DFT results

Crystal  Case  Functional  Remark  out-of-plane IR intensity per cell [km/mol]
(101) surface of α-cristobalite SiO2 with 4.9 Q³ silanols/nm²  band of the wag of CH2 bonded to two C (one mode per cell) at the reacting site after the step O-H* + Si(nPr)(OMe)3 → O-Si(nPr)(OMe)2* + MeOH, supercell cross-section 1.6 nm²  rev-vdW-DF2  not checked against measurements; the product may have lower forms  0.6